Calculated properties

Calculations on the tin zinc oxide SnZnO₂ (P4mm) (external pressure of 4 GPa) with RPBE yield a calculated band-gap energy of 1.01 eV.